Substitutional Cu on the Zn site at a pure-edge threading dislocation (b = a) in zinc monoxide (P63mc, #186) (Burgers vector 1/3⟨11-20⟩, line along [0001], glide plane (1-100), core structure: 8 ring, one defect per 10.4 Å of line) was studied in r2SCAN meta-GGA, where its nearest-neighbour distance of Cu in the bulk, charge state 0 equals 1.89 angstrom, its q_Löwdin(Cu), bulk, defect charge 0 equals 1.22 e, its m_Hirshfeld(Cu) in the bulk, q = 0 equals 0.70 μB and its relaxation volume in the bulk, charge state 0 equals -0.3 Å3.

Within r2SCAN meta-GGA, Cu replacing Si at the 90° Lomer dislocation in elemental silicon (Fd-3m, #227) (Burgers vector 1/2⟨110⟩, line along ⟨110⟩, glide plane (001), core structure: 5/7 ring, one defect per 15.4 Å of line) (remark: the crystal between the cell's cores is strongly sheared) is found to have a nearest-neighbour distance of Cu in the bulk, charge state -1 of 2.28 angstrom and a q_Löwdin(Cu), bulk, defect charge -1 of 0.78 e.